Calculated properties

Q: What does r²SCAN give for HfWO4 (I41md, #109)?
A: The average volume per atom is 11.9 A^3/atom.

Q: What does GGA-PBEsol give for Li2TlP (Fm-3m)?
A: The isotropic shear modulus μ (Hill approximation) is 19.34 GPa, the VRH Young's modulus is 50.78 GPa, the elastic modulus C11 is 96.98 GPa, the elastic modulus C12 is 19.28 GPa, the elastic modulus C44 is 11.63 GPa and the ν_H is 0.313.

Task: estimate the HSE12 result for MgIn2GeN4 (I-42m, #121).
Answer: electron effective mass 0.18 mₑ

Task: estimate the DFT-LDA result for Zn3GaAlSe6 (R3m, #160).
Answer: average volume per atom 21.9 A^3/atom